Simulation summary

We ran r²SCAN+rVV10 on 4H-SiC(11-20) + 0.9 HBr/nm² (adsorbed on the bare surface) (1.07 nm² surface cell) (remark: from a provisional projection) and found that its mean Br-Si ICOHP (added Br bonded to 1 Si) is -6.54 eV and its mean Br-Si bond order ICOBI (added Br bonded to 1 Si) is 0.88.